Simulation summary

GeSiO4 (space group C2, #5), -0.75% axial strain in the [100] direction; PBE; volume: 16 Å³ per atom
GeSb2Se4 (space group R-3m, #166), [11-20]–[0001] shear strain: +1.12%; PBEsol (remark: doubtful); density of states within about 0.2 eV of the Fermi level: 0.342 states/eV per atom
NbCu (space group Pm-3m); PBEsol (remark: without LO-TO splitting); highest zone-center phonon: 162 cm⁻¹
ScBi2FeO6 (space group R3, #146); PBE; formation energy: -1.8 eV per atom
CoNi2RhAl4 (space group Imma, #74); LDA (remark: doubtful: it includes the strain energy of another functional's geometry); energy relative to the Pmmm order: 14.52 meV/atom
Ge2C3 (space group R-3m, #166); r2SCAN; computed band gap: 0.0 eV
SbTe4 (space group P4/mcc, #124), +1.6% biaxial strain parallel to (001); PBEsol; lattice constant a: 6.441 Å; lattice constant c: 7.537 Å; density: 6.714 g/cm³; mean distance to the nearest neighbour: 2.951 Å; shortest distance from Sb to its first shell of neighbours: 3.219 Å; longest distance from Sb to its first shell of neighbours: 3.219 Å
Ti4Co5Ni (space group P4/mmm), +1.6% uniaxial strain along [100]; EAM (force field); energy relative to the unstrained cell: 0.278 meV/atom; uniaxial stress, positive in tension: 0.379 GPa
Cd4Te3Se (space group P-43m), -0.5% biaxial strain in the (111) plane; GLLB-SC; computed smallest direct gap: 1.131 eV
Rb2PtS2 (space group Immm), +3% biaxial strain in the (001) plane, other dimensions held; HSE06@PBE; computed band gap: 2.2 eV
CdI2-type HfSe2; optB88-vdW; computed band gap: 0.5 eV; vs experiment: band gap = 1.13 eV (n-type)
SnGe3O8 (space group Immm), +2.4% uniaxial strain along [010], other dimensions held; PBEsol; electron effective mass: 0.19 electron masses